DFT results

Compound  Symmetry  Case  Functional  Density of states N(E) averaged over approximately EF ± 0.2 eV [states/eV per atom]
tetragonal BiIn2Ti5 (100)  I4/mmm, #139  8.4 Å film  PBEsol  1.133